crystal & symmetry & system & functional & remark & result \\
\hline
Cu in place of Si at the Σ9 (CSL) (221)[1-10] symmetric tilt GB of fluorite CoSi2 & - & 1 solute atom per 1.27 nm² & DFT (PBEsol) & not checked against measurements & segregation energy at the most stable site, relative to a substitutional site in bulk CoSi2 (negative = favorable segregation) -0.62 eV \\
bare θ-TaN(0001), ending in Ta & - & surface Ta atom (bonded to H and 3 N; level with the adsorbate-free surface's top heavy atom; one of 2 alike) beside reacted EtSH (split into C2H5 (on Ta), S (on Ta) and H (on Ta)), at a coverage of 1.12/nm² & PBEsol ΔSCF on r2SCAN+rVV10 geometries & its lab check passed, but had no case like this; the surface is metastable, as it has a lower form; other products may be lower & Ta 4f7/2 binding energy shift relative to the substrate peak -0.65 eV \\
hafnium dioxide (HfO2) & Pca2_1, No. 29 & complex of fluorine on the oxygen site and lanthanum on the hafnium site (F_{O}–La_{Hf}), charge +1, spin 1/2, on the O site with 3 Hf at a mean 2.10 Å, about C1 symmetry, nucleus: F with 2 Hf at 2.11 to 2.18 Å and 1 La at 2.46 Å, part of the defect, 3.41 Å from the atom with the most spin & r2SCAN on HSE06 geometries & a lower, rearranged state exists; the electron may be partly the host's own; in a test radical the isotropic part was over 25% off the all-electron value & ¹⁹F isotropic hfc constant 0.34 MHz; anisotropic hf coupling A_aniso of ¹⁹F (A∥ = A_iso + 2A_aniso) 1.25 MHz \\
gas-phase addition MoO2(acac)2 + BCl3 → MoO(BCl2O)(acac)2Cl & - & acac: acetylacetonate & ωB97M-V//ωB97X-D3(BJ) & not checked against measurements & 298 K enthalpy of the transition structure for elementary step 1 of 2 on the singlet PES relative to infinitely separated reactants -8.6 kJ/mol \\
near-interface Si dangling bond (three N neighbours) with an extra Br, SiO2 on Si3N4 & - & a-Si3N4 side of interface 1, d = 6.8 Å & r2SCAN meta-GGA & one site in one model; the site was built around H, so may be tight; a lower structure may be missing; not checked against measurements & passivation reaction energy referenced to Br2 molecules, with the Fermi level at mid-gap of amorphous Si3N4 (negative = exothermic) -0.48 eV; defect passivation energy using HBr precursor, 1/2 H2 released, mid-gap Fermi level of amorphous Si3N4 (negative = energy released) 0.05 eV \\
O_i point defect near the interface of a-HfO2 on a-InGaZnO4 & - & 4.5 Å inside a-InGaZnO4 from interface 2, coordinated by 2 O (q = +2) or by 1 In and 2 Zn (q = -2) & HSE06 hybrid DFT & one site in one model; a metastable level; the glass itself may hold the carrier; the defect moves or rebonds away from this site; not converged with the cell's size; its depth differs with its charge; this method missed its lab check & -1/-2 CTL referenced to the VBM of amorphous InGaZnO4 1.71 eV; energy from the -1/-2 transition level up to the amorphous InGaZnO4 CBM 0.91 eV; -1/-2 CTL referenced to the VBM of amorphous HfO2 1.16 eV; energy from the -1/-2 transition level up to the amorphous HfO2 CBM 4.39 eV \\
clean GaN(11-20) surface & - & neutral Y atom on Ga's site, 1.14 nm² supercell & HSE06-D3(BJ)//r2SCAN+rVV10 & r2SCAN+rVV10 missed its lab check & segregation energy from the fifth atomic layer to the surface layer (negative if favourable) -1.56 eV; E_seg (atomic layer 5 → 2, negative = favorable) -0.20 eV; segregation energy from the fifth to the third atomic layer (negative if favorable) -0.12 eV; layer-5-to-layer-4 segregation energy, negative if favored 0.04 eV \\
SiO2(101) (α-cristobalite) with 4.9 F nm⁻² & - & ligand transfer F* + CH3COOH → CH3COO* + HF, which hands CH3COO to a top Si atom (originally bonded to 3 O and 1 F), 1.63 nm² supercell & RPBE//r2SCAN+rVV10 & r2SCAN+rVV10 missed its lab check on barriers & reaction barrier with respect to the adsorbed reactant 1.05 eV; ETS − E_separated reactants 1.15 eV; reverse activation energy from the adsorbed products 0.52 eV; max_(i<j) (Ej − Ei) along the reaction path, including desorption 1.15 eV \\
W occupying Si sites at the (113) twin plane in C54 TiSi2 & - & 2.79 solute atoms per nm², with a the shortest axis and c the longest & PBEsol + Landauer transport & the same calculation in r2SCAN missed its lab check on pure metals' clean boundaries; may not be converged & added area-specific resistance vs. the undoped boundary 0.080 fΩ m²; specific resistance (resistance × area) 1.74 fΩ m²; mean probability of electron backscattering at the interface 51.1 %; Landauer conductance per unit cross-sectional area 0.2935 ×10¹⁵ S/m² \\
Mo(110) slab with a p(2×1) array of O adatoms in threefold-coordinated hollows (½ monolayer) & - & C atom (in CH3; bonded to 3 H, and to 2 Mo of the surface) of reacted Hf(MeCp)2Me(OMe) (split into C13H17HfO (on Mo and O) and CH3 (on Mo)), at a coverage of 0.55/nm² & r2SCAN on r2SCAN+rVV10 geometries & other products may be lower & Bader atomic charge q(C) in the electronic ground state -0.43 e; Bader charge on core-ionised C, counting the hole's positive charge -1.25 e; extra electrons in the adsorbate's Bader volumes with the core hole relative to the ground state (overestimate of charge transfer) 0.58 \\
h-BN & P63/mmc & Mg on B's site next to O on N's site, at the measured lattice, charge +1, spin 1/2, about Cs symmetry, nucleus: B with 3 N at 1.43 to 1.47 Å, 1.43 Å from the atom with the most spin, mean of 2 alike & HSE06 hybrid DFT & in a test radical the isotropic part was over 25% off the all-electron value & isotropic component of the boron-11 hyperfine interaction -2.35 MHz; dipolar hyperfine coupling T of ¹¹B (A∥ = a_iso + 2T) 4.47 MHz \\
gas-phase reaction WCl4F2 + HF → WCl3F3 + HCl & - & - & transition-state theory with Eckart tunneling on r2SCAN-D4//ωB97X-D3(BJ) & the same calculation in ωB97M-V missed its lab check on rates & base-10 logarithm of the limiting high-pressure rate constant k∞ in cm³ molecule⁻¹ s⁻¹ at 100 °C -20.8; base-10 logarithm of the limiting high-pressure rate constant k∞ in cm³ molecule⁻¹ s⁻¹ at 200 °C -19.1; base-10 logarithm of the limiting high-pressure rate constant k∞ in cm³ molecule⁻¹ s⁻¹ at 300 °C -18.0; base-10 logarithm of the limiting high-pressure rate constant k∞ in cm³ molecule⁻¹ s⁻¹ at 400 °C -17.2 \\
Si at the Σ7(321)[-111] symmetric tilt GB in fcc Cu & - & 1.05 solute atoms/nm² & r2SCAN meta-GGA & this method missed its lab check & impurity segregation energy at its preferred segregation site, relative to its preferred site in bulk copper (negative if bound) -0.39 eV \\
Hf + Hg system (two neutral atoms in free space) & - & CM-frame energies, classical scattering off the repulsive wall of the lowest electronic state found & scalar-relativistic r2SCAN & not checked against measurements & transport cross-section σtr at E = 100 eV 5.63 Å²; transport cross-section σtr at E = 300 eV 3.70 Å²; transport cross-section σtr at E = 1000 eV 2.21 Å²; transport cross-section σtr at E = 3000 eV 1.30 Å² \\
clean NiSi(010) (Pnma setting, b the shortest axis) & - & S atom (bonded to 2 O, and to Ni of the surface) of intact adsorbed SO2, at a coverage of 0.89/nm² & RPBE ΔSCF on r2SCAN+rVV10 geometries & not checked against measurements; the thin slab distorts; the surface is metastable, as it has a lower form & shift in S 2p3/2 core ionisation energy (binding energy plus adsorbate-free surface work function) relative to sulfur attached to 2 O in SO2 gas -5.23 eV \\
Pca2₁ HfO2 with 6.25% Y on cation sites, compensated by vacancies on 1.56% of O sites & - & (001) film, -2% biaxial strain, one Hf30Y2O63 SQS, lowest-barrier unconstrained switching path found, 32 f.u. & r2SCAN meta-GGA & not checked against measurements; the path passes a structure below both polar states & polarization switching barrier 29.6 meV per formula unit \\